DFT results

## the reaction Ir(C2H4)2(acac)* → Ir(C2H4)2* + acac* on Ir(111), acac: acetylacetonate
optB88-vdW//rev-vdW-DF2 results
remark: the same calculation in rev-vdW-DF2 missed its lab check; it probably has a faster way to split; DFT didn't follow the whole path
activation barrier relative to the adsorbed reactant: 0.46 eV
apparent activation energy relative to the gas-phase reactant: -2.02 eV

## elementary step cyclo[CH2CH2CH2CH2CH]* → cyclo[CH2CH2CH2CHCH]* + H* on the Ru(10-15) surface
rev-vdW-DF2 results
remark: this method missed its lab check
activation barrier relative to the adsorbed reactant: 0.07 eV

## SiH2OH* dissociation to SiH2* + OH* over the Ru/Si-terminated CsCl-type RuSi(110) slab
rev-vdW-DF2 results
remark: this method missed its lab check; the saddle is mainly another motion than the bond's breaking
activation barrier relative to the adsorbed reactant: 1.36 eV

## surface reaction CH3N(CH2)NH2_ads → CH2N(CH2)NH2_ads + H_ads on single-crystal Cu(111)
r²SCAN+rVV10//rev-vdW-DF2 results
remark: the same calculation in rev-vdW-DF2 missed its lab check
activation barrier relative to the adsorbed reactant: 1.15 eV

## reaction Ni(iPr-dad)2* → Ni(iPr-dad)* + iPr-dad* on Si-terminated NiSi2(111), iPr-dad: 1,4-diisopropyl-1,4-diazabutadiene
RPBE//rev-vdW-DF2 results
remark: the path may rise further; only an estimate, as no saddle converged; the reactant is unbound in this method, so this means little
activation barrier relative to the adsorbed reactant: 0.96 eV

## the reaction CH3CC* → CH2CC* + H* on Al-terminated RuAl(100)
rev-vdW-DF2 results
remark: this method missed its lab check
activation barrier relative to the adsorbed reactant: 1.52 eV

## the reaction CH3CH2CH2* → CH3CH2CH* + H* on Mo/N-terminated β-Mo2N(001)
RPBE//rev-vdW-DF2 results
activation barrier relative to the adsorbed reactant: 0.82 eV

## the reaction Al(CH3CH(CH2)CH3)3* → Al(CH3CH(CH2)CH3)2* + CH3CH(CH2)CH3* on Al/Ni-terminated NiAl(110) precovered with 12.2 Al per nm², 1.64 nm² cell
optB88-vdW//rev-vdW-DF2 results
remark: the same calculation in rev-vdW-DF2 missed its lab check on clean surfaces' barriers
activation barrier relative to the adsorbed reactant: 0.03 eV
apparent activation energy relative to the gas-phase reactant: -1.25 eV
transition-state destabilization relative to the clean surface, both energies referenced to the gas (positive = less stable): -0.02 eV

## surface reaction (CH3)2NNH2_ads → CH3N(CH2)NH2_ads + H_ads on single-crystal Rh(111)
rev-vdW-DF2 results
remark: this method missed its lab check
activation barrier relative to the adsorbed reactant: 0.70 eV
apparent activation energy relative to the gas-phase reactant: -1.01 eV

## the reaction SiH2N(CH3)2* → SiHN(CH3)2* + H* on Si-terminated hexagonal MoSi2(10-11)
optB88-vdW//rev-vdW-DF2 results
remark: the same calculation in rev-vdW-DF2 missed its lab check; the surface itself rearranges
activation barrier relative to the adsorbed reactant: 0.05 eV

## O-loss step HCHO* → CH2* + O* on the ScSi(010) slab (Sc/Si-terminated, bulk cell edges c < a < b)
r²SCAN+rVV10//rev-vdW-DF2 results
remark: the same calculation in rev-vdW-DF2 missed its lab check
activation barrier relative to the adsorbed reactant: 1.29 eV
apparent activation energy relative to the gas-phase reactant: -1.01 eV

## the reaction SiF2I* → SiF2* + I* on Ni-terminated δ-Ni2Si(100) (axes b < a < c)
r²SCAN+rVV10//rev-vdW-DF2 results
remark: the same calculation in rev-vdW-DF2 missed its lab check; a bond is so stretched that an adsorbate may be little more than its pieces
activation barrier relative to the adsorbed reactant: 0.26 eV